crystal	space group	system	functional	result
K2Te5	C2/m	-	r2SCAN meta-GGA	ρ 4.471 g/cc; mean nearest-neighbour (NN) spacing 3.064 angstrom; a-axis lattice constant 11.23 angstrom; b 9.067 angstrom; unit-cell edge length c 5.816 angstrom; conventional unit-cell parameter β 116.1 °
Cu1 Hg1 Li1 S4 Sn1	I-4	-	DFT (PBEsol)	B_0 54 GPa
Al1 Ba1 Cu2	R-3m	uniaxially strained by +1.5% along [0001]	HSE06 hybrid DFT	average volume per atom 23.9 Å^3/atom
Al5 As3 In2 P4	R3m	-	DD-PBE0	calculated direct band gap 1.811 eV